First-principles data

hybrid DFT (HSE06) gives Ag<sub>3</sub>O<sub>4</sub>U (space group I4/mmm, tetragonal) a net spin moment of 0.1 μB per atom.
r2SCAN+rVV10 gives F<sub>6</sub>FeInSr (space group P3m1, trigonal) a net spin moment of 0.6 μB per atom.
DFT (LDA) gives CdCo<sub>3</sub>O<sub>4</sub> (space group R3m, rhombohedral) (remark: not the ground state) a net spin moment of 1.1 μB per atom.
DFT (r2SCAN) predicts that GaMn (space group Cmcm, orthorhombic) (under +1.2% shear between [100] and [010]) has a net spin moment of 1.7 μB per atom.
PBEsol+SOC predicts that Cu<sub>2</sub>FeZn<sub>4</sub> (space group I4/mmm, tetragonal) has a net spin moment of 0.3 μB per atom.
DFT (LDA) predicts that IrMoO<sub>6</sub>Ru (space group P3m1, trigonal) (+1% biaxial strain parallel to (0001)) has a net spin moment of 0.2 μB per atom.
AK13 gives CoKO<sub>2</sub> (space group P4/nmm, tetragonal) (remark: not the ground state) a net spin moment of 1.0 μB per atom.
hybrid DFT (HSE06) gives hexagonal close-packed Ni (under +4.5% shear between [1-100] and [11-20]) (remark: doubtful: the cell isn't fully relaxed) a net spin moment of 0.9 μB per atom. In the lab, unstrained Ni (Fm-3m) shows a saturation moment per atom of 0.605 μB (0 K, absolute saturation).
DFT (PBEsol) predicts that rhombohedral BiFeO<sub>3</sub> (space group R3c, rhombohedral) ((10-10) biaxial strain, ε<sub>∥</sub> = +2%, ε<sub>⊥</sub> = 0) has a net spin moment of 0.0 μB per atom. When BiFeO3 (perovskite) is measured, the saturation moment per atom is 0.01 μB (in a saturating field, 5 K, weak ferromagnetism of canted antiferromagnet, epitaxial film, SQUID magnetometry).
r2SCAN+rVV10 predicts that HfNi<sub>5</sub> (space group F-43m, cubic) has a net spin moment of 0.2 μB per atom.
DFT (LDA) predicts that TiPd5Si4 (space group P4/mmm) (on the lattice of TiRu5Si4) has a net spin moment of 0.0 μB per atom.
hybrid DFT (HSE06) gives CaNi4O8 (space group R-3m) (+1.5% biaxial strain in the (0001) plane, other dimensions held) a net spin moment of 0.2 μB per atom.
DFT (LDA) gives CrPd<sub>2</sub>Pt<sub>8</sub>W (space group Fmmm, orthorhombic) a net spin moment of 0.1 μB per atom.
MGGAC gives MgVO2 (space group C2/m) (+1% uniaxial strain along [100]) a net spin moment of 0.0 μB per atom.
mTASK predicts that B<sub>2</sub>FeO<sub>6</sub>Tl (space group R-3, rhombohedral) (at the lattice parameters of InFeB<sub>2</sub>O<sub>6</sub>) has a net spin moment of 0.5 μB per atom.
DFT (PBEsol) gives AgCu<sub>2</sub>Ru<sub>3</sub> (space group P3m1, trigonal) (at the lattice parameters of Ru<sub>3</sub>Ir<sub>2</sub>Ag) a net spin moment of 0.1 μB per atom.
optB86b-vdW gives γ′-AlNi<sub>3</sub> (space group Pm-3m, cubic) a net spin moment of 0.2 μB per atom. Measurements on it find a saturation moment per atom of 0.0575 μB (L12).
HISS predicts that Co2PtNi (space group I4/mmm) (-3% biaxial strain in the (100) plane, other dimensions held) has a net spin moment of 1.4 μB per atom.
r2SCAN+rVV10 gives CoPt<sub>8</sub> (space group I4/mmm, tetragonal) (+1.5% biaxial strain parallel to (001)) a net spin moment of 0.5 μB per atom.
DFT (r2SCAN) predicts that BaSrCo3O5 (space group Amm2) (remark: doubtful: it relaxed to a cell whose proportions differ from the given one's by over 8%) has a net spin moment of 0.5 μB per atom.
AK13 gives MnO<sub>6</sub>SnSr<sub>2</sub> (space group I4/m, tetragonal) a net spin moment of 0.3 μB per atom.
SCAN predicts that Fe3Al (space group Fm-3m) (+1% biaxial strain in the (001) plane) has a net spin moment of 1.8 μB per atom. In experiments on unstrained Fe3Al (Fm-3m), the saturation moment per atom is 1.3 μB.
PBEsol+SOC predicts that Al<sub>3</sub>Fe<sub>2</sub>Ru (space group P4/mmm, tetragonal) has a net spin moment of 0.3 μB per atom.
HISS gives Co<sub>4</sub>NiSc<sub>5</sub> (space group P4/mmm, tetragonal) (uniaxial strain ∥ [100]: +1.6%) a net spin moment of 0.2 μB per atom.